Calculated properties

Zr4CoPt (space group #97) / EAM (force field) / lowest optical phonon at the zone centre (negative if imaginary): 78.58 cm⁻¹
Sc5Ru4Rh (space group P4/mmm) / PET-MAD-S 1.6 (machine-learned potential) / lowest optical phonon at the zone centre (negative if imaginary): 49.91 cm⁻¹